{"formula": "bilayer of MoSiGeN4 (N-Si-N-Mo-N-Ge-N from the bottom) on MoSi2N4 in AbBcBbA CbBaBbC stacking", "case": "stacking notation starts at the bottom, capitals mark anions, common in-plane lattice imposed on the layers", "xc": "LDA", "remark": "not checked against measurements", "VBM relative to the vacuum level above [eV]": -6.002, "conduction band minimum relative to the top vacuum level [eV]": -4.490}
{"formula": "Zn interstitial in a-HfO2", "case": "charge state 0, averaged over the lowest-energy site in each cell", "xc": "DD-PBE0 on r2SCAN geometries", "remark": "not checked against measurements; a learned potential made the glass; the glass settled further in some cells", "incorporation energy relative to an isolated Zn atom [eV]": 0.73}